Computed values

| Crystal | Symmetry | Method | Result |
|---|---|---|---|
| K2Mg8Cd9 | R-3m | r2SCAN meta-GGA | solar absorptance α<sub>s</sub> (flat surface) 20 %; quasi-static Q<sub>LSPR</sub> (−ε<sub>1</sub>/ε<sub>2</sub>) at 350 nm 2.11; power reflection coefficient at 350 nm 76 %; daylight transmittance at a film thickness of 10 nm 26 %; polarised reflectance contrast ΔR at 350 nm 3 points; intermediate principal plasma energy normalized to the largest 0.99 |
| PtCu4Zn2 | Immm | r2SCAN meta-GGA | solar absorptance α<sub>s</sub> (flat surface) 24 %; quasi-static Q<sub>LSPR</sub> (−ε<sub>1</sub>/ε<sub>2</sub>) at 800 nm 2.38; power reflection coefficient at 800 nm 86 %; daylight transmittance at a film thickness of 10 nm 36 %; polarised reflectance contrast ΔR at 800 nm 8 points; intermediate principal plasma energy normalized to the largest 0.92 |
| 1T-NbTe<sub>2</sub> | - | r2SCAN+rVV10 | solar absorptance α<sub>s</sub> (flat surface) 56 %; red-green coordinate a* minus yellow-blue coordinate b* 2 |
| BaNi<sub>2</sub>Sb<sub>2</sub> | I4/mmm, no. 139 | r2SCAN+rVV10 | solar absorptance α<sub>s</sub> (flat surface) 48 %; quasi-static Q<sub>LSPR</sub> (−ε<sub>1</sub>/ε<sub>2</sub>) at 633 nm 0.21; power reflection coefficient at 633 nm 50 %; daylight transmittance at a film thickness of 10 nm 47 %; polarised reflectance contrast ΔR at 633 nm 12 points; intermediate principal plasma energy normalized to the largest 0.99 |
| Sc2SnC | P63/mmc | r2SCAN meta-GGA | solar absorptance α<sub>s</sub> (flat surface) 47 %; quasi-static Q<sub>LSPR</sub> (−ε<sub>1</sub>/ε<sub>2</sub>) at 532 nm 0.14; power reflection coefficient at 532 nm 53 %; daylight transmittance at a film thickness of 10 nm 33 %; polarised reflectance contrast ΔR at 532 nm 23 points |
| BaPtSi | P6<sub>3</sub>/mmc, no. 194 | r2SCAN meta-GGA | solar absorptance α<sub>s</sub> (flat surface) 42 %; quasi-static Q<sub>LSPR</sub> (−ε<sub>1</sub>/ε<sub>2</sub>) at 633 nm 0.50; power reflection coefficient at 633 nm 57 %; daylight transmittance at a film thickness of 10 nm 42 % |
| LuNiP | I41md | r2SCAN meta-GGA | solar absorptance α<sub>s</sub> (flat surface) 50 %; quasi-static Q<sub>LSPR</sub> (−ε<sub>1</sub>/ε<sub>2</sub>) at 633 nm 0.14; power reflection coefficient at 633 nm 52 % |
| Ti2InB2 | P-6m2 | r2SCAN+rVV10 | solar absorptance α<sub>s</sub> (flat surface) 48 %; quasi-static Q<sub>LSPR</sub> (−ε<sub>1</sub>/ε<sub>2</sub>) at 633 nm 0.00; power reflection coefficient at 633 nm 49 %; polarised reflectance contrast ΔR at 633 nm 1 points |
| KIn<sub>2</sub>Sn<sub>2</sub> | I4/mmm, no. 139 | r2SCAN meta-GGA | solar absorptance α<sub>s</sub> (flat surface) 41 %; quasi-static Q<sub>LSPR</sub> (−ε<sub>1</sub>/ε<sub>2</sub>) at 555 nm 0.00; power reflection coefficient at 555 nm 42 %; daylight transmittance at a film thickness of 10 nm 28 %; polarised reflectance contrast ΔR at 555 nm 21 points; intermediate principal plasma energy normalized to the largest 1 |
| LiMgNiGe | F-43m, no. 216 | r2SCAN meta-GGA | solar absorptance α<sub>s</sub> (flat surface) 45 %; quasi-static Q<sub>LSPR</sub> (−ε<sub>1</sub>/ε<sub>2</sub>) at 633 nm 0.00; power reflection coefficient at 633 nm 34 %; daylight transmittance at a film thickness of 10 nm 66 %; polarised reflectance contrast ΔR at 633 nm 0 points; average interband ε<sub>2</sub> from 800 to 2500 nm 4.8 |
| B2 TiRu | Pm-3m | r2SCAN meta-GGA | solar absorptance α<sub>s</sub> (flat surface) 44 %; quasi-static Q<sub>LSPR</sub> (−ε<sub>1</sub>/ε<sub>2</sub>) at 633 nm 0.00; power reflection coefficient at 633 nm 59 %; daylight transmittance at a film thickness of 10 nm 9 %; polarised reflectance contrast ΔR at 633 nm 0 points; intermediate principal plasma energy normalized to the largest 1 |
| LuCo2SiC | Cmcm | r2SCAN+rVV10 | solar absorptance α<sub>s</sub> (flat surface) 49 %; quasi-static Q<sub>LSPR</sub> (−ε<sub>1</sub>/ε<sub>2</sub>) at 633 nm 0.00; power reflection coefficient at 633 nm 53 % |
| ThRu | Cmcm | r2SCAN meta-GGA | solar absorptance α<sub>s</sub> (flat surface) 38 %; quasi-static Q<sub>LSPR</sub> (−ε<sub>1</sub>/ε<sub>2</sub>) at 633 nm 0.00; power reflection coefficient at 633 nm 59 %; daylight transmittance at a film thickness of 10 nm 16 %; polarised reflectance contrast ΔR at 633 nm 12 points; intermediate principal plasma energy normalized to the largest 0.99 |
| Li<sub>2</sub>Mg<sub>2</sub>In | I4/m, no. 87 | r2SCAN meta-GGA | solar absorptance α<sub>s</sub> (flat surface) 26 %; quasi-static Q<sub>LSPR</sub> (−ε<sub>1</sub>/ε<sub>2</sub>) at 300 nm 2.07; power reflection coefficient at 300 nm 75 %; daylight transmittance at a film thickness of 10 nm 17 %; polarised reflectance contrast ΔR at 300 nm 1 points; intermediate principal plasma energy normalized to the largest 0.94 |
| BaAu<sub>2</sub>Sn<sub>2</sub> | P4/nmm, no. 129 | r2SCAN meta-GGA | solar absorptance α<sub>s</sub> (flat surface) 39 %; quasi-static Q<sub>LSPR</sub> (−ε<sub>1</sub>/ε<sub>2</sub>) at 555 nm 0.33; power reflection coefficient at 555 nm 55 %; daylight transmittance at a film thickness of 10 nm 34 %; polarised reflectance contrast ΔR at 555 nm 14 points |
| CaSn<sub>4</sub> | Cmmm, no. 65 | r2SCAN meta-GGA | solar absorptance α<sub>s</sub> (flat surface) 17 %; quasi-static Q<sub>LSPR</sub> (−ε<sub>1</sub>/ε<sub>2</sub>) at 532 nm 1.57; power reflection coefficient at 532 nm 81 %; daylight transmittance at a film thickness of 10 nm 17 %; polarised reflectance contrast ΔR at 532 nm 2 points; intermediate principal plasma energy normalized to the largest 0.99 |
| HfMo<sub>2</sub>B<sub>3</sub> | Cmcm, no. 63 | r2SCAN meta-GGA | solar absorptance α<sub>s</sub> (flat surface) 43 %; quasi-static Q<sub>LSPR</sub> (−ε<sub>1</sub>/ε<sub>2</sub>) at 633 nm 0.00; power reflection coefficient at 633 nm 56 %; polarised reflectance contrast ΔR at 633 nm 7 points; intermediate principal plasma energy normalized to the largest 0.90 |
| KBi<sub>2</sub>Po<sub>2</sub> | R-3m, no. 166 | r2SCAN+rVV10 | solar absorptance α<sub>s</sub> (flat surface) 47 %; quasi-static Q<sub>LSPR</sub> (−ε<sub>1</sub>/ε<sub>2</sub>) at 350 nm 0.39; intermediate principal plasma energy normalized to the largest 1 |
| In<sub>3</sub>Sb<sub>2</sub>Te<sub>3</sub> | R-3m, no. 166 | r2SCAN+rVV10 | solar absorptance α<sub>s</sub> (flat surface) 26 %; quasi-static Q<sub>LSPR</sub> (−ε<sub>1</sub>/ε<sub>2</sub>) at 532 nm 0.80; power reflection coefficient at 532 nm 71 %; daylight transmittance at a film thickness of 10 nm 18 % |
| Sc4Se4S | C2/m | r2SCAN meta-GGA | solar absorptance α<sub>s</sub> (flat surface) 65 %; daylight transmittance at a film thickness of 200 nm 13 % |
| Mg<sub>2</sub>AuGa | Fm-3m, no. 225 | r2SCAN meta-GGA | solar absorptance α<sub>s</sub> (flat surface) 11 %; quasi-static Q<sub>LSPR</sub> (−ε<sub>1</sub>/ε<sub>2</sub>) at 555 nm 3.89; power reflection coefficient at 555 nm 91 %; daylight transmittance at a film thickness of 10 nm 29 %; polarised reflectance contrast ΔR at 555 nm 0 points |
| LiCaAl | Pnma, no. 62 | r2SCAN meta-GGA | solar absorptance α<sub>s</sub> (flat surface) 42 %; quasi-static Q<sub>LSPR</sub> (−ε<sub>1</sub>/ε<sub>2</sub>) at 350 nm 0.92; power reflection coefficient at 350 nm 60 %; daylight transmittance at a film thickness of 10 nm 17 %; polarised reflectance contrast ΔR at 350 nm 14 points; intermediate principal plasma energy normalized to the largest 0.94 |
| Nb<sub>3</sub>Ga<sub>2</sub> | P4/mbm, no. 127 | r2SCAN+rVV10 | solar absorptance α<sub>s</sub> (flat surface) 45 %; quasi-static Q<sub>LSPR</sub> (−ε<sub>1</sub>/ε<sub>2</sub>) at 633 nm 0.00; power reflection coefficient at 633 nm 51 %; daylight transmittance at a film thickness of 10 nm 23 %; polarised reflectance contrast ΔR at 633 nm 0 points |
| BaMgIn<sub>3</sub> | I-4m2, no. 119 | r2SCAN meta-GGA | solar absorptance α<sub>s</sub> (flat surface) 43 %; quasi-static Q<sub>LSPR</sub> (−ε<sub>1</sub>/ε<sub>2</sub>) at 633 nm 0.01; power reflection coefficient at 633 nm 57 %; daylight transmittance at a film thickness of 10 nm 20 %; polarised reflectance contrast ΔR at 633 nm 6 points; average interband ε<sub>2</sub> from 800 to 2500 nm 25.7 |